Within HSE06 on r²SCAN geometries, an O atom (bonded to 4 In; 3.96 Å from the defect) at interstitial H (charge +1; as a hydroxyl; nearest metals In at 2.5 Å, In at 2.6 Å, In at 2.7 Å, In at 2.7 Å and Ga at 3.2 Å) in amorphous ternary oxide containing indium and gallium in a mole ratio of 2 to 1 (remark: such values missed their lab check; a learned potential made the glass) is found to have a quadrupole coupling C_Q of ¹⁷O of -2.81 MHz.
An O atom (bonded to 3 In and 1 Ga; 2.60 Å from the defect) at an O vacancy holding one H (charge -1; as H on metal; the missing O was bonded to 3 In; nearest metals In at 2.1 Å, In at 2.6 Å, In at 2.6 Å, Ga at 2.6 Å and Ga at 3.1 Å) in a-In–Ga–Zn–O with cation ratio In:Ga:Zn = 2:1:3 was studied in DFT-r2SCAN (remark: such values missed their lab check; a learned potential made the glass; the structure isn't a minimum in HSE06; it may ionize in a larger cell; metals trap two of the electrons, and in HSE06 such forms are almost never as stable as charge +1), where its quadrupole coupling C_Q of ¹⁷O equals 2.64 MHz and its field-gradient asymmetry η equals 0.81.
Within HSE06 on r²SCAN geometries, an O atom (bonded to 1 In and 2 Ga; 3.41 Å from the defect) at interstitial H (charge -1; as H on metal; nearest metals Ga at 1.6 Å, Zn at 2.1 Å, In at 2.8 Å, Zn at 3.0 Å and Zn at 3.2 Å) in a-In–Ga–Zn–O with cation ratio In:Ga:Zn = 1:2:1 (remark: such values missed their lab check; a learned potential made the glass; usually not the lowest form at this charge) is found to have a quadrupole coupling C_Q of ¹⁷O of 5.88 MHz.
Within LAK on r²SCAN geometries, an O atom (bonded to 2 Ga and 1 Zn; 2.72 Å from the defect) at an O vacancy holding one H (charge -1; as H on metal; the missing O was bonded to 2 Ga and 2 Zn; nearest metals Ga at 1.8 Å, Zn at 2.1 Å, Zn at 2.1 Å, Ga at 2.4 Å and Ga at 3.3 Å) in amorphous Ga-Zn oxide (Ga:Zn = 2:1) (remark: such values missed their lab check; a learned potential made the glass; metals trap two of the electrons; includes a lasting rearrangement of the glass) is found to have a quadrupole coupling C_Q of ¹⁷O of 4.79 MHz.
Within HSE06 on r²SCAN geometries, an O atom (bonded to 3 In; 3.26 Å from the defect) at interstitial H (charge -1; as a hydroxyl; nearest metals In at 2.5 Å, In at 2.6 Å, In at 2.8 Å, In at 3.0 Å and In at 3.3 Å) in amorphous In-Ga oxide (In:Ga = 3:1) (remark: such values missed their lab check; a learned potential made the glass; it may ionize in a larger cell; metals trap two of the electrons, and in HSE06 such forms are almost never as stable as charge +1) is found to have a quadrupole coupling C_Q of ¹⁷O of 3.77 MHz.
Within HSE06 on r²SCAN geometries, an O atom (bonded to 2 In and 2 Zn; 2.96 Å from the defect) at an O vacancy (charge 0; the missing O was bonded to 3 In and 1 Zn; nearest metals In at 2.0 Å, In at 2.1 Å, Zn at 2.5 Å, In at 2.7 Å and Zn at 2.9 Å) in a-In–Ga–Zn–O with cation ratio In:Ga:Zn = 3:1:1 (remark: such values missed their lab check; a learned potential made the glass; it may ionize in a larger cell) is found to have a quadrupole coupling C_Q of ¹⁷O of 3.18 MHz.
Within DFT-r2SCAN, an O atom (bonded to 2 In and 1 Ga at 1.84 to 2.18 Å) in amorphous ternary oxide containing indium and gallium in a mole ratio of 1 to 5 (quenched structure 4, no defects) (remark: such values missed their lab check; a learned potential made the glass) is found to have a quadrupole coupling C_Q of ¹⁷O of 5.71 MHz and a field-gradient asymmetry η of 0.28.
Within LAK on r²SCAN geometries, an O atom (bonded to 3 In and 1 Zn; 2.63 Å from the defect) at an O vacancy holding one H (charge -1; as H on metal; the missing O was bonded to 4 In; nearest metals In at 1.9 Å, In at 2.1 Å, In at 2.4 Å, In at 2.9 Å and Ga at 3.5 Å) in a-In–Ga–Zn–O with cation ratio In:Ga:Zn = 3:2:1 (remark: such values missed their lab check; a learned potential made the glass; it may ionize in a larger cell; metals trap two of the electrons, and in HSE06 such forms are almost never as stable as charge +1) is found to have a quadrupole coupling C_Q of ¹⁷O of 3.48 MHz.
An O atom (bonded to 2 In and 2 Zn; 2.94 Å from the defect) at an O vacancy holding two H (charge +2; as one H on metal and a hydroxyl; the missing O was bonded to 3 In; nearest metals In at 1.9 Å, In at 2.3 Å, In at 2.7 Å, Zn at 3.3 Å and Zn at 3.4 Å) in amorphous ternary oxide containing indium and zinc in a mole ratio of 1 to 1 was studied in DFT-r2SCAN (remark: such values missed their lab check; a learned potential made the glass; includes a lasting rearrangement of the glass), where its quadrupole coupling C_Q of ¹⁷O equals 2.18 MHz and its field-gradient asymmetry η equals 0.50.
Within DFT-r2SCAN, an O atom (bonded to 1 In, 1 Ga and 1 Zn; 3.04 Å from the defect) at an O vacancy (charge +2; the missing O was bonded to 2 In, 1 Ga and 1 Zn; nearest metals Zn at 2.2 Å, In at 2.3 Å, In at 2.3 Å, Ga at 2.9 Å and Ga at 3.2 Å) in a-In–Ga–Zn–O with cation ratio In:Ga:Zn = 1:3:2 (remark: such values missed their lab check; a learned potential made the glass) is found to have a quadrupole coupling C_Q of ¹⁷O of 3.84 MHz and a field-gradient asymmetry η of 0.40.
An O atom (bonded to 2 Ga and 1 Zn at 1.83 to 1.99 Å) in amorphous Ga-Zn oxide (Ga:Zn = 5:1) (defect-free, quenched sample 4) was studied in DFT-r2SCAN (remark: such values missed their lab check; a learned potential made the glass), where its quadrupole coupling C_Q of ¹⁷O equals 5.49 MHz and its field-gradient asymmetry η equals 0.05.
Within LAK on r²SCAN geometries, an O atom (bonded to 1 In and 3 Zn; 2.96 Å from the defect) at interstitial H (charge -1; as a hydroxyl; nearest metals Zn at 2.2 Å, Zn at 2.4 Å, Zn at 2.5 Å, Zn at 2.5 Å and Zn at 2.6 Å) in amorphous ternary oxide containing indium and zinc in a mole ratio of 1 to 2 (remark: such values missed their lab check; a learned potential made the glass; it may ionize in a larger cell; metals trap two of the electrons, and in HSE06 such forms are almost never as stable as charge +1; includes a lasting rearrangement of the glass) is found to have a quadrupole coupling C_Q of ¹⁷O of -2.56 MHz.
Within LAK on r²SCAN geometries, an O atom (bonded to 3 Ga; 2.69 Å from the defect) at an O vacancy (charge +2; the missing O was bonded to 4 Ga; nearest metals Ga at 2.1 Å, Ga at 2.2 Å, Ga at 2.3 Å, Ga at 2.5 Å and Ga at 3.4 Å) in glassy Ga₂O₃ (remark: such values missed their lab check; a learned potential made the glass) is found to have a quadrupole coupling C_Q of ¹⁷O of 4.40 MHz.
An O atom (bonded to 1 Ga and 2 Zn; 3.60 Å from the defect) at an O vacancy holding two H (charge +2; as one H on metal and a hydroxyl; the missing O was bonded to 2 Ga and 1 Zn; nearest metals Zn at 1.7 Å, Ga at 1.8 Å, Ga at 3.0 Å, Ga at 3.1 Å and Ga at 3.6 Å) in amorphous Ga-Zn oxide (Ga:Zn = 1:1) was studied in DFT-r2SCAN (remark: such values missed their lab check; a learned potential made the glass; includes a lasting rearrangement of the glass), where its quadrupole coupling C_Q of ¹⁷O equals 4.62 MHz and its field-gradient asymmetry η equals 0.03.
An O atom (bonded to 2 In and 2 Ga; 3.07 Å from the defect) at interstitial H (charge +1; as a hydroxyl; nearest metals Ga at 2.5 Å, In at 2.6 Å, Ga at 2.7 Å, In at 2.9 Å and Ga at 2.9 Å) in amorphous In-Ga-Zn oxide (In:Ga:Zn = 2:3:1) was studied in DFT-r2SCAN (remark: such values missed their lab check; a learned potential made the glass), where its quadrupole coupling C_Q of ¹⁷O equals 3.68 MHz and its field-gradient asymmetry η equals 0.87.
An O atom (bonded to 3 Ga; 3.09 Å from the defect) at an O vacancy (charge 0; the missing O was bonded to 1 In, 1 Ga and 1 Zn; nearest metals Ga at 1.5 Å, In at 1.6 Å, Zn at 2.2 Å, Ga at 3.3 Å and Ga at 3.6 Å) in a-In–Ga–Zn–O with cation ratio In:Ga:Zn = 1:4:1 was studied in DFT-r2SCAN (remark: such values missed their lab check; a learned potential made the glass), where its quadrupole coupling C_Q of ¹⁷O equals 5.46 MHz and its field-gradient asymmetry η equals 0.25.
An O atom (bonded to 2 In and 1 Ga; 2.51 Å from the defect) at interstitial H (charge +1; as a hydroxyl; nearest metals Ga at 2.3 Å, In at 2.6 Å, In at 2.6 Å, Ga at 2.7 Å and Ga at 2.7 Å) in amorphous ternary oxide containing indium and gallium in a mole ratio of 1 to 2 was studied in HSE06 on r²SCAN geometries (remark: such values missed their lab check; a learned potential made the glass), where its quadrupole coupling C_Q of ¹⁷O equals 5.60 MHz.
Within LAK on r²SCAN geometries, an O atom (bonded to 1 In, 1 Ga and 2 Zn; 3.25 Å from the defect) at an O vacancy (charge +2; the missing O was bonded to 1 In, 1 Ga and 2 Zn; nearest metals Zn at 2.1 Å, Zn at 2.3 Å, Ga at 2.3 Å, In at 2.6 Å and Ga at 2.9 Å) in a-In–Ga–Zn–O with cation ratio In:Ga:Zn = 1:1:4 (remark: such values missed their lab check; a learned potential made the glass) is found to have a quadrupole coupling C_Q of ¹⁷O of 0.44 MHz.
Within DFT-r2SCAN, an O atom (bonded to 4 Zn at 1.87 to 1.96 Å) in amorphous ternary oxide containing gallium and zinc in a mole ratio of 1 to 5 (quenched structure 6, no defects) (remark: such values missed their lab check; a learned potential made the glass) is found to have a quadrupole coupling C_Q of ¹⁷O of -1.55 MHz and a field-gradient asymmetry η of 0.38.
An O atom (bonded to 3 In and 1 Ga; to 2 In and 1 Ga without the defect; 2.97 Å from the defect) at an O vacancy holding two H (charge 0; as two H on metals; the missing O was bonded to 3 In and 1 Ga; nearest metals In at 1.9 Å, In at 2.1 Å, Ga at 2.4 Å, In at 2.5 Å and In at 3.9 Å) in amorphous ternary oxide containing indium and gallium in a mole ratio of 1 to 1 was studied in HSE06 on r²SCAN geometries (remark: such values missed their lab check; a learned potential made the glass), where its quadrupole coupling C_Q of ¹⁷O equals -3.01 MHz.
An O atom (bonded to 2 In and 1 Ga at 1.85 to 2.17 Å) in a-In–Ga–Zn–O with cation ratio In:Ga:Zn = 5:1:6 (quenched structure 6, no defects) was studied in HSE06 on r²SCAN geometries (remark: such values missed their lab check; a learned potential made the glass), where its quadrupole coupling C_Q of ¹⁷O equals 3.56 MHz.
An O atom (bonded to 3 Zn; to 4 Zn without the defect; 2.97 Å from the defect) at an O vacancy holding two H (charge 0; as two H on metals; the missing O was bonded to 4 Zn; nearest metals Zn at 1.7 Å, Zn at 2.0 Å, Zn at 2.1 Å, Zn at 2.6 Å and In at 3.1 Å) in amorphous In-Zn oxide (In:Zn = 1:5) was studied in LAK on r²SCAN geometries (remark: such values missed their lab check; a learned potential made the glass), where its quadrupole coupling C_Q of ¹⁷O equals 3.24 MHz.
An O atom (bonded to 2 Ga and 2 Zn; 3.43 Å from the defect) at an O vacancy with one H 3.5 Å away (charge -1; as H on metal; the missing O was bonded to 2 In and 1 Zn; the metals nearest to the vacant site are In at 1.6 Å, Zn at 1.7 Å, Zn at 1.8 Å, In at 3.6 Å and Zn at 4.0 Å) in a-In–Ga–Zn–O with cation ratio In:Ga:Zn = 2:1:2 was studied in DFT-r2SCAN (remark: such values missed their lab check; a learned potential made the glass; metals trap two of the electrons, and in HSE06 such forms are almost never as stable as charge +1), where its quadrupole coupling C_Q of ¹⁷O equals 1.88 MHz and its field-gradient asymmetry η equals 0.08.
Within HSE06 on r²SCAN geometries, an O atom (bonded to 3 In and 1 Zn; 2.66 Å from the defect) at interstitial H (charge -1; as a hydroxyl; nearest metals Zn at 2.5 Å, Zn at 2.8 Å, In at 2.8 Å, In at 2.8 Å and Zn at 2.8 Å) in a-In–Ga–Zn–O with cation ratio In:Ga:Zn = 5:1:3 (remark: such values missed their lab check; a learned potential made the glass; it may ionize in a larger cell; metals trap two of the electrons, and in HSE06 such forms are almost never as stable as charge +1; includes a lasting rearrangement of the glass) is found to have a quadrupole coupling C_Q of ¹⁷O of 3.50 MHz.
An O atom (bonded to 3 In; 3.31 Å from the defect) at an O vacancy (charge 0; the missing O was bonded to 3 In; nearest metals In at 1.6 Å, In at 1.9 Å, In at 2.1 Å, In at 3.6 Å and In at 3.6 Å) in amorphous ternary oxide containing indium and zinc in a mole ratio of 5 to 1 was studied in DFT-r2SCAN (remark: such values missed their lab check; a learned potential made the glass), where its quadrupole coupling C_Q of ¹⁷O equals 4.83 MHz and its field-gradient asymmetry η equals 0.64.
Within DFT-r2SCAN, an O atom (bonded to 1 Ga and 3 Zn; 2.89 Å from the defect) at an O vacancy (charge 0; the missing O was bonded to 1 Ga and 3 Zn; nearest metals Zn at 1.7 Å, Zn at 1.8 Å, Zn at 1.9 Å, Ga at 3.0 Å and Zn at 3.2 Å) in amorphous ternary oxide containing gallium and zinc in a mole ratio of 1 to 2 (remark: such values missed their lab check; a learned potential made the glass; includes a lasting rearrangement of the glass; the sign means little, as η is near 1) is found to have a quadrupole coupling C_Q of ¹⁷O of 3.40 MHz and a field-gradient asymmetry η of 0.94.
An O atom (bonded to 2 In and 2 Zn at 1.96 to 2.58 Å) in amorphous ternary oxide containing indium and zinc in a mole ratio of 2 to 1 (quenched structure 8, no defects) was studied in HSE06 on r²SCAN geometries (remark: such values missed their lab check; a learned potential made the glass), where its quadrupole coupling C_Q of ¹⁷O equals 2.90 MHz.
An O atom (neighbours Zn at 1.86 Å (which has 3 O), In at 2.12 Å (4 O), In at 2.15 Å (6 O); 2.6 Å from the defect) at an O vacancy with one H 2.6 Å away (charge -1; as H on metal; the missing O was bonded to 3 In; the metals nearest to the vacant site are In at 1.9 Å, In at 2.2 Å, In at 2.3 Å, In at 2.9 Å and Zn at 3.2 Å) in a-In–Ga–Zn–O with cation ratio In:Ga:Zn = 10:1:1 was studied in HSE06 on r²SCAN geometries (remark: such values missed their lab check; a learned potential made the glass; it may ionize in a larger cell; metals trap two of the electrons, and in HSE06 such forms are almost never as stable as charge +1), where its quadrupole coupling C_Q of ¹⁷O equals 5.71 MHz and its field-gradient asymmetry η equals 0.25.
Within DFT-r2SCAN, an O atom (bonded to 2 Ga and 1 Zn; 3.04 Å from the defect) (the lower in coupling of 2 such) at an O vacancy (charge 0; the missing O was bonded to 1 Ga and 3 Zn; nearest metals Zn at 1.5 Å, Ga at 1.6 Å, Zn at 2.0 Å, Zn at 2.7 Å and Zn at 3.5 Å) in amorphous In-Ga-Zn oxide (In:Ga:Zn = 1:3:6) (remark: such values missed their lab check; a learned potential made the glass) is found to have a quadrupole coupling C_Q of ¹⁷O of 5.45 MHz and a field-gradient asymmetry η of 0.23.
An O atom (bonded to 3 In and 1 Ga; to 2 In and 1 Ga without the defect; 3.07 Å from the defect) at an O vacancy (charge 0; the missing O was bonded to 4 In; nearest metals In at 1.8 Å, In at 2.0 Å, In at 2.4 Å, In at 2.7 Å and In at 3.6 Å) in a-In–Ga–Zn–O with cation ratio In:Ga:Zn = 4:1:1 was studied in HSE06 on r²SCAN geometries (remark: such values missed their lab check; a learned potential made the glass; it may ionize in a larger cell), where its quadrupole coupling C_Q of ¹⁷O equals 4.24 MHz.
Within DFT-r2SCAN, an O atom (neighbours Ga at 1.85 Å (which has 4 O), Zn at 1.96 Å (3 O), In at 2.06 Å (5 O), Zn at 2.43 Å (6 O); 2.9 Å from the defect) at an O vacancy holding two H (charge 0; as two H on metals; the missing O was bonded to 1 In and 2 Zn; nearest metals Zn at 2.0 Å, In at 2.0 Å, Zn at 2.3 Å, In at 3.2 Å and Ga at 3.5 Å) in a-In–Ga–Zn–O with cation ratio In:Ga:Zn = 3:1:2 (remark: such values missed their lab check; a learned potential made the glass; the sign means little, as η is near 1) is found to have a quadrupole coupling C_Q of ¹⁷O of 3.35 MHz and a field-gradient asymmetry η of 0.86.